DFT results

CdBrCl2 (P-1) | r²SCAN+rVV10 | hole mass (along a) 1.1 m_e
CoIrPt2 (R3m) | r²SCAN+SOC | magnetic anisotropy constant 6.45 MJ/m³ | magnetic anisotropy energy 2.3 meV per magnetic atom